Simulation summary

According to PET-MAD-S 1.6 (machine-learned potential), SrPb2Te3 (space group Immm) has a mean atomic volume of 36 Å³/atom.

At the SevenNet-l3i5 (machine-learned potential) level, Al₄InAsSb₄ (space group R3m) shows a mean atomic volume of 30 Å³/atom.

At the PBEsol level, NbCrP (niobium chromium phosphide) (space group P6̄2m) shows a mean atomic volume of 13 Å³/atom.

According to PBEsol, intermetallic Ag₄Al (space group I4/m) has a mean atomic volume of 16 Å³/atom.

At the r2SCAN level, SrPdTe (strontium palladium telluride) (space group I4₁md) shows a mean atomic volume of 27 Å³/atom.

At the MACE-MPA-0 (machine-learned potential) level, AgCu7 (space group I4/mmm) shows a mean atomic volume of 13 Å³/atom.

According to PET-OMat-S (machine-learned potential), intermetallic Pt₂NiCu₄ (space group C2/m) has a mean atomic volume of 13 Å³/atom.

At the PBEsol level, intermetallic Ru₂CuAl₃ (space group Pmma) shows a mean atomic volume of 13 Å³/atom.

According to SOGGA, In₂AlSb₃ (indium aluminum antimonide) (space group Pmmn) has a mean atomic volume of 25 Å³/atom.

According to MACE-MPA-0 (machine-learned potential), LaMgNO (space group Pmc2₁) has a mean atomic volume of 17 Å³/atom.

At the r2SCAN level, Rb2KTcO4 (space group I-4) shows a mean atomic volume of 20 Å³/atom.

According to HSE06, PdGe3P2 (space group P1) has a mean atomic volume of 19 Å³/atom.